First-principles data

Bi2InS4Cl (C2/m) by vdW-DF-cx → V/N 23 Å³ per atom